First-principles data

- cubic SrTiO3 (Pm-3m), +1.5% uniaxial strain along [111]: DFT (PBE) strain energy Es 2.192 meV atom⁻¹, uniaxial normal stress (compression negative) 3.982 GPa
- C, 2D sheet, in-plane strain: +2.4%, biaxial: PET-OMat-S (machine-learned potential) strain energy Es 36.64 meV atom⁻¹, mean in-plane 2D stress (positive = tensile) 8.748 N/m
- orthorhombic SnGeO4 (#65), (010) in-plane biaxial strain of +3%: CHGNet 0.3.0 (machine-learned potential) strain energy Es 27.96 meV atom⁻¹, ⟨σ∥⟩ (tension positive) 12.39 GPa
- 6H-SiC, +0.5% strain applied along the [11-20] axis: PET-MAD-S 1.6 (machine-learned potential) strain energy Es 0.344 meV atom⁻¹, uniaxial normal stress (compression negative) 2.116 GPa
- β-cristobalite SiO2 (I-42d), +1% biaxial strain in the (001) plane: PW91 strain energy Es 0.282 meV atom⁻¹, ⟨σ∥⟩ (tension positive) 0.465 GPa
- monoclinic HfZr2TiSi4 (#6), (001) in-plane biaxial strain of +1%: PET-OMat-S (machine-learned potential) strain energy Es 2.680 meV atom⁻¹, ⟨σ∥⟩ (tension positive) 2.510 GPa
- rhombohedral InGaZnO4 (#160), (0001) in-plane biaxial strain of +1.6%, no out-of-plane cell relaxation: DFT (PBE) strain energy Es 6.547 meV atom⁻¹, ⟨σ∥⟩ (tension positive) 5.196 GPa
- Sn (Fm-3m), +1.2% uniaxial strain along [111]: DFT (PBEsol) (remark: doubtful: the k-mesh, or the interpolation on it, may be too coarse) strain energy Es -0.984 meV atom⁻¹, uniaxial normal stress (compression negative) -0.593 GPa
- trigonal Sn3Si (#156), (0001) in-plane biaxial strain of -3%: PBE+D3 strain energy Es 18.39 meV atom⁻¹, ⟨σ∥⟩ (tension positive) -2.869 GPa
- hexagonal MoSn2 (#180), (0001) in-plane biaxial strain of +1.6%: SevenNet-l3i5 (machine-learned potential) (remark: doubtful: it relaxed to a cell whose proportions differ from the given one's by over 8%) strain energy Es 1.536 meV atom⁻¹, ⟨σ∥⟩ (tension positive) 0.711 GPa
- 2H-WSe2 (#194), (0001) in-plane biaxial strain of +1.2%: PET-OMAD-S+D3(BJ) (machine-learned potential) strain energy Es 4.310 meV atom⁻¹, ⟨σ∥⟩ (tension positive) 2.992 GPa
- wolframite-type ZnWO4, +0.75% strain applied along the [100] axis: DFT-LDA strain energy Es 0.301 meV atom⁻¹, uniaxial normal stress (compression negative) 1.179 GPa
- gamma-TiH (#131), (001) in-plane biaxial strain of +3%, no out-of-plane cell relaxation: PET-OMAD-S (machine-learned potential) strain energy Es 11.74 meV atom⁻¹, ⟨σ∥⟩ (tension positive) 6.174 GPa
- trigonal Zn2PCl (#156), (0001) in-plane biaxial strain of -1.2%: DFT-LDA strain energy Es 3.293 meV atom⁻¹, ⟨σ∥⟩ (tension positive) -1.991 GPa
- trigonal Ge2Si3C5 (#156), (0001) in-plane biaxial strain of -3%: DFT (PBEsol) strain energy Es 36.88 meV atom⁻¹, ⟨σ∥⟩ (tension positive) -18.62 GPa
- hexagonal PtPdSi (#189), (0001) in-plane biaxial strain of -0.5%: SevenNet-l3i5 (machine-learned potential) strain energy Es 0.405 meV atom⁻¹, ⟨σ∥⟩ (tension positive) -0.880 GPa
- hexagonal AlN (#194), +0.75% strain applied along the [11-20] axis: MEAM (force field) strain energy Es 0.662 meV atom⁻¹, uniaxial normal stress (compression negative) 3.123 GPa
- In2GaBi3 (C222), -1.6% biaxial strain in the (100) plane: DFT (PBEsol) (remark: doubtful) strain energy Es 3.275 meV atom⁻¹
- rhombohedral MgSnN2 (#160), +3% strain applied along the [0001] axis: SevenNet-0+D3(BJ) (machine-learned potential) strain energy Es 7.924 meV atom⁻¹, uniaxial normal stress (compression negative) 5.927 GPa
- orthorhombic SiGe (#51), (010) in-plane biaxial strain of +3%: Tersoff (force field) strain energy Es 21.35 meV atom⁻¹, ⟨σ∥⟩ (tension positive) 5.113 GPa
- monoclinic Ag3CuNi2Sn2 (#6), -1% strain applied along the [001] axis: DFT (PBEsol) strain energy Es 0.598 meV atom⁻¹, uniaxial normal stress (compression negative) -1.145 GPa
- rhombohedral MgZnO2 (#160), (0001) in-plane biaxial strain of +2.4%, no out-of-plane cell relaxation: DFT-LDA strain energy Es 13.54 meV atom⁻¹, ⟨σ∥⟩ (tension positive) 7.439 GPa
- tetragonal SnO, (001) in-plane biaxial strain of +1%: vdW-DF (remark: doubtful: it relaxed to a cell whose proportions differ from the given one's by over 8%) strain energy Es 1.682 meV atom⁻¹, ⟨σ∥⟩ (tension positive) 1.271 GPa
- tetragonal SiGe2N4 (#122), (001) in-plane biaxial strain of -1.5%: PET-OMat-S (machine-learned potential) strain energy Es 4.502 meV atom⁻¹, ⟨σ∥⟩ (tension positive) -4.309 GPa